DFT results

Crystal	Space group	Theory	Result
Hg2Zn3Se3STe	Pm	Stillinger-Weber (force field)	G_VRH 27.20 GPa; aggregate Young's modulus Y (VRH) 72.25 GPa; maximum phonon frequency at Γ (simulation cell) 404.4 cm⁻¹; mixing energy relative to Hg2Zn3Se4Te and Hg2Zn3S4Te in the R3m structure 2.313 meV per atom; ν_VRH 0.328; longitudinal sound velocity v_l (polycrystalline) 4.041 km/s
Hf3Ti2VN6	P3m1	DFT-PBEsol	DOS near E_F (about ±0.4 eV) 0.449 states/eV per atom